transition-state theory on rev-vdW-DF2//r2SCAN+rVV10 run on clean W(110), ZrCl4 adsorbed on a full inhibitor layer of aniline (bound by aniline → C6H6N* + ½ H2; 2.0 per nm²), less one molecule per cell,, 1.48 nm² cell (remark: not checked against measurements; with estimated vibrations) finished: Arrhenius E_des for intact molecular desorption at 250 °C = 3.34 eV, log10 k_des (k_des in s⁻¹) for desorption of the intact molecule at 150 °C = -22.1, log10 k_des (k_des in s⁻¹) for desorption of the intact molecule at 250 °C = -14.5, log10 k_des (k_des in s⁻¹) for desorption of the intact molecule at 350 °C = -9.3
one-shot HSE06 on r2SCAN+rVV10 orbitals and geometries run on free-standing (-101) slab of monoclinic (P21/c) Hf0.5Zr0.5O2 with 8 cation layers, Hf and Zr in alternate planes, with 3 H2O taken up on each face per 35 Å² cell (remark: this method missed its lab check; sensitive to the arrangement of H; the k-mesh can miss a band edge) finished: ionization energy from the bulk VBM averaged over both surfaces = 7.08 eV
LAK on r2SCAN geometries run on InGaZnO4 (amorphous, quench rate = 270 K/ps), O atom (bonded to 1 In, 1 Ga and 2 Zn at 1.91 to 2.23 Å), defect-free, quenched sample 4 (remark: such values missed their lab check; a learned potential made the glass) finished: ¹⁷O QCC (C_Q) = -1.72 MHz
ωB97M-V/SMD//B3LYP-D4 run on wet-etch step in which HCl in water breaks the V-O bond of the V2O5 cluster model VO(OH)2-OVO(OH)2, 3 further explicit waters, etchant at 1 mol/L, its parts already together, a path on which the metal first binds the new group (remark: this method missed its lab check; the metal has fewer neighbors than in many solids, so may react far more easily than its film; the metal may hold too few waters; ωB97M-V's barriers on metals are below measured ones; forms with a further bridge, which can be much lower, were left out) finished: gas-phase electronic contribution to the activation free energy at 25 °C = -68.0 kJ mol⁻¹, continuum solvation contribution to the Gibbs energy of activation at 25 °C = 76.8 kJ mol⁻¹, zero-point component ΔE_ZPE of the Gibbs activation energy at 25 °C = -4.6 kJ mol⁻¹, thermal enthalpy term ΔH‡_therm of the Gibbs energy of activation at 25 °C = 4.0 kJ mol⁻¹, activation entropy term −TΔS‡ at 25 °C = 46.4 kJ mol⁻¹
DLPNO-CCSD(T)/CBS//B3LYP-D4 plus ωB97M-V/SMD solvation run on solution-phase reaction Si(CH3)3(OSiH3) + NH3 → Si(CH3)3(NH2) + SiH3(OH) (solvent: water), undissociated molecules at 1 mol/L in pure water, no explicit solvent (remark: checked against only a few measurements) finished: free energy of reaction ΔGr (T = 25 °C) = 60.6 kJ mol⁻¹
ωB97M-V//ωB97X-D3(BJ) run on the gas-phase addition WOF4 + H2 → WH(OH)F4 (remark: not checked against measurements) finished: molar reaction enthalpy ΔrH at T = 298 K = 102.0 kJ mol⁻¹, ΔGr at 1 bar and 100 °C = 139.9 kJ mol⁻¹, ΔGr at 1 bar and 200 °C = 150.8 kJ mol⁻¹, ΔGr at 1 bar and 300 °C = 161.8 kJ mol⁻¹, ΔGr at 1 bar and 400 °C = 172.9 kJ mol⁻¹
DFT (LDA) run on wz-ZnO with a cation-site Be concentration of 4.17%, stress-free, one quasi-random Zn46Be2O48 cell (remark: not checked against measurements) finished: static dielectric tensor component ε11 = ε22 at constant strain (3 ∥ c) = 9.20, c-axis static dielectric constant, strain-clamped = 9.92
r2SCAN+rVV10 run on SiO2(101) (α-cristobalite, single SiOH: 4.9 nm⁻²), O atom (in Cl3H2HfO3Si; bonded to H and Hf; accepting an H bond from O; one of 2 alike) of the adsorbed product of the step Hf-O-H* + SiCl4 → Hf-O-SiCl3* + HCl (earlier: HfCl4 binds at O-H and loses Cl as HCl, then H2O replaces the grafted group's Cl with OH, releasing HCl (three times)), coverage 0.61 per nm² (remark: the product may have lower forms) finished: d_O-H = 0.96 Å, d_O-Hf = 2.01 Å, H···A hydrogen-bond length (accepted from O) = 1.86 Å, height h above the top non-H atom of the adsorbate-free slab = 1.5 Å
HISS run on 4H-silicon carbide, Re dopant on a Si site, on the quasi-cubic site of Si, net spin 2 μB at charge +1 and 1 μB at charge 0 (remark: such values missed their lab check) finished: vertical luminescence energy for conduction-band electron capture, initial defect charge +1 = 1.16 eV, vertical optical transition energy for electron ionization at q = 0 = 1.75 eV, vertical luminescence energy for valence-band hole capture, initial defect charge 0 = 1.93 eV, vertical photoionization energy for hole emission from charge state +1 = 2.52 eV
TASK on r2SCAN geometries run on ZnO:In (P63mc, [In] = 2.6×10²¹ cm⁻³, 6.25% of Zn sites), periodic array of neutral dopants, at the undoped r2SCAN lattice, no spin-orbit coupling (remark: the same calculation in HSE06 missed its lab check) finished: optical bandgap increase with EF raised rigidly in the undoped host bands to give the same electron count = 1.948 eV, m*e,opt of the undoped host in the RBA at matched carrier density = 0.559 m_0, unscreened intraband plasma energy ħω_p of the dopant-free host with the Fermi level rigidly shifted to the same electron density = 2.55 eV
r2SCAN+rVV10 run on NH3 on clean CoSi2(111) with a Si-Co-Si trilayer termination, coverage 0.91 per nm², intact finished: Bader charge on the adsorbate (net, positive for electron loss) = 0.02 e, work function change upon adsorption = -1.12 eV
harmonic transition-state theory on optB88-vdW//rev-vdW-DF2 run on hydrogen loss from EtCp on Co(0001) (EtCp_ad → cyclo[C(CHCH3)CHCHCHCH]_ad + H_ad) (remark: the same calculation in rev-vdW-DF2 missed its lab check on barriers) finished: 200 °C forward rate constant, log10(k/s⁻¹) = 8.7, 300 °C forward rate constant, log10(k/s⁻¹) = 9.4, 400 °C forward rate constant, log10(k/s⁻¹) = 9.9, log₁₀(k_−1/s⁻¹), reverse step, per site with θ = 1 for each reacting adsorbate, T = 300 °C = 7.5
HSE06 ΔSCF on r2SCAN+rVV10 geometries run on F/a-Al2O3 at 7.2 F atoms nm⁻², C atom (in CH3; bonded to 3 H, and to Al of the surface) of reacted GaMe3 (split into C2H6Ga (on F) and CH3 (on Al)), coverage 0.90 per nm² (remark: its lab check passed, but had no case like this; one small patch, and a learned potential made the glass; the surface is metastable, as it has a lower form; other products may be lower) finished: C 1s core ionization energy (relative to the vacuum level of the surface with no adsorbate, calibrated using one experimental peak) = 289.89 eV
PBE0-D3(BJ) run on the gas-phase reaction SiF3(OSiMe3) → SiF3 + OSiMe3 (remark: not checked against measurements) finished: BDE at 298 K = 582.2 kJ mol⁻¹, reaction entropy change at 298 K, 1 bar = 174 J/(mol K)
RPBE//r2SCAN+rVV10 run on clean Mo(110), reaction C4H7O* + H2 → butanal + H* at a full inhibitor layer of butanal (bound by butanal → C4H7O* + ½ H2; 5.9 per nm²), 1.54 nm² cell (remark: r2SCAN+rVV10 missed its lab check on layers' densities and losses; the reference surface relaxed to a lower form) finished: energy of the adsorbed products relative to the separated reactants = -0.64 eV, reaction energy to the fully separated products, referenced to the separated reactants = -1.29 eV, product desorption energy = -0.65 eV
B3LYP-D4/C-PCM run on first intermediate in the aqueous cleavage of the Si-O bond of Si(OH)2-O in the ring Si(OH)2O(Si(OH)2O)3 (a cluster model of SiO2) by HF with H3O⁺, 3 further explicit waters, etchant at 1 mol/L, its parts already together, associative path; at this point: adduct finished: Si-O bond distance (bond to the leaving group) = 1.648 Å, length of the new Si-F bond = 1.725 Å, bond angle between the newly attached and departing groups = 93 degrees
r2SCAN+rVV10//rev-vdW-DF2 run on CCC(CH3)CO* dissociation to CCC(CH2)CO* + H* at the (10-15) surface of ruthenium (remark: the same calculation in rev-vdW-DF2 missed its lab check) finished: activation energy from the adsorbed reactant = 0.88 eV
DFT (r2SCAN) run on Hf0.75Zr0.25O2:La (Pca2₁, 12.5% cation-site substitution, 3.12% of O sites vacant for charge balance), stress-free, one quasi-random Hf21Zr7La4O62 cell, single domain, axis 1 the long one and 3 along the polarization as counted from fluorite (remark: not checked against measurements) finished: e31 = -2.07 C/m², e32 = -1.53 C/m², e15 = 0.14 C/m², e24 = 0.52 C/m²
optB88-vdW on rev-vdW-DF2 geometries run on bare Cu(100), ordered monolayer of the thiol C4H10S (R-SH → RS* + ½ H2, R = butyl) (remark: this kind of calculation missed its lab check; without the metal adatoms that real thiolates bind) finished: optimal packing density among 3.94, 4.51 and 5.26 (lowest energy per molecule) = 4.51 molecules/nm²
rev-vdW-DF2//r2SCAN+rVV10 run on otherwise clean 1 ML Si/Ge(001)-(2×1), reaction H* + H* → H2(g) (recombinative desorption) at the two atoms of one dimer (Si-H and Si-H), 2.56 nm² cell (remark: not checked against measurements) finished: reaction energy to the separated products = 1.76 eV, reaction energy, final state = products on the surface before desorption = 1.71 eV, E_des of the gaseous product = 0.05 eV
HSE06 at r2SCAN's lattice run on rutile germanium dioxide in #136, vacancy–Si defect pair (V_{Ge}–Si_{Ge}), charge -4, C1 but nearly Cs symmetry, local vibrational mode: the only one, mostly of atoms other than the defect's Si (remark: its lab check passed, but had no case like this) finished: harmonic wavenumber = 984 cm^-1
DFT (r2SCAN) run on hcp-Re(0001)/bcc-W(110) interface, listed from the bottom up, matched at 15:14 surface cells, strained by up to 0.7%, each crystal's close-packed rows turned from the last one's by 11° (remark: this method missed its lab check; an idealized interface) finished: work of adhesion between lower Re and upper W = 5.28 J/m2
ωB97M-V/SMD//B3LYP-D4 with no outer waters run on aqueous [Cr(OH)3(H2O)3] complex, octahedral, quartet finished: Cr IAO atomic charge = 1.50 e, mean partial charge per coordinated hydroxide in the intrinsic atomic orbital basis = -0.63 e, mean q_IAO per H₂O ligand = 0.13 e, partial charge on the most positive H atom from intrinsic atomic orbital analysis = 0.433 e, Cr spin population = 2.89
rev-vdW-DF2 run on CH3C(C)CH2 adsorbed on the Ir (111) facet (remark: this method missed its lab check) finished: formation energy w.r.t. CH4(g) + H2(g) = 2.65 eV
HSE06 on r2SCAN+rVV10 geometries run on La-doped rocksalt Al0.83Sc0.17N with 8.33% of the cation sites substituted, stress-free, one quasi-random Al36Sc8La4N48 cell (remark: the same calculation in r2SCAN+rVV10 missed its lab check) finished: relative energy with respect to the wurtzite phase = 333.8 meV per formula unit
RPBE//rev-vdW-DF2 run on adlayer of RhCp on Si-terminated MnP-type RhSi(011) (axes b < a < c), 1.58 nm² cell (remark: not checked against measurements; the surface itself rearranges) finished: adsorbate formation energy averaged over the layer, 4.4 nm⁻², with chemical potentials set by Rh(s), CH4(g) and H2(g) = 6.72 eV
RPBE//r2SCAN+rVV10 run on F-terminated β-Ga2O3(010) (11.6 F/nm²), reaction Ga* + F* + Sn(acac)2(g) → Ga(acac)* + SnF(acac)(g) at a top Ga atom (originally bonded to 3 F and 2 O), 1.37 nm² cell (remark: not checked against measurements; the surface is metastable, as it has a lower form) finished: ligand uptake energy (negative = exothermic) = -0.67 eV
LAK with a full core hole on r2SCAN geometries run on a-In–Ga–Zn–O with cation ratio In:Ga:Zn = 1:1:4, O atom (of those within 4 Å) whose 1s level changes most at an O vacancy (charge +2) (remark: such values missed their lab check; a learned potential made the glass; some sites include a lasting rearrangement of the glass) finished: arithmetic mean of the oxygen K-edge onsets of 16 sites (defined at 0.25 Mb, 1 eV spectral broadening, energy axis calibrated with the measured ZnO peak) = 531.78 eV, 16-site minimum of the O K-shell photoabsorption threshold Eth (0.25 Mb crossing, 1 eV smearing, calibrated to the experimental ZnO peak position) = 531.12 eV, highest O K-edge XAS onset energy among 16 sites (at a cross section of 0.25 Mb, broadened by 1 eV, aligned to the experimental ZnO peak) = 533.03 eV, standard deviation (1σ) of the O K-edge absorption onset over 16 sites = 0.51 eV, average K-edge X-ray absorption threshold of the 4 oxygen sites bound to 1 In, 1 Ga and 1 Zn, taken where the cross section reaches 0.25 Mb with 1 eV broadening and calibration against the measured peak of ZnO = 531.65 eV, onset energy E_onset of the O K absorption edge at 0.25 Mb (average of the 3 sites with a first coordination shell of 4 Zn, 1 eV broadening, calibrated against the measured ZnO peak) = 531.85 eV
DFT (r2SCAN) run on GaAs (F-43m) with Mg replacing 3.12% of the Ga atoms (6.9×10²⁰ cm⁻³), periodic array of neutral dopants, at the undoped r2SCAN lattice, no spin-orbit coupling (remark: not checked against measurements) finished: number of mobile holes per impurity atom = 1
r2SCAN+rVV10 run on (Al, P)-codoped t-Hf0.5Zr0.5O2 (P42/nmc) with dopants on 9.38% and 9.38% of cation sites, respectively, stress-free, one quasi-random Hf13Zr13Al3P3O64 cell (remark: the tetragonal cell is distorted, and is tetragonal only on average) finished: mean qB(Al) = 2.60 e, mean qB(Hf) = 2.73 e, mean qB(Zr) = 2.69 e, mean qB(P) = 3.88 e, mean qB(O) = -1.41 e
ωB97M-V//ωB97X-D3(BJ) run on gas-phase elimination of atomic oxygen from NbOCl2⁺ yielding NbCl2⁺ (remark: not checked against measurements) finished: ΔE_diss(0 K) = 6.51 eV
PBEsol ΔSCF on r2SCAN+rVV10 geometries run on bare NiAl (110) substrate, C atom (bonded to 3 H and N; one of 4 alike) of intact adsorbed SiH2(NMe2)2, coverage 1.08 per nm² (remark: not checked against measurements; the hole is probably overscreened in this small cell) finished: core-level C 1s binding-energy shift (relative to C bonded to 3 H and N in gaseous SiH2(NMe2)2, after adding the adsorbate-free surface's work function) = -0.33 eV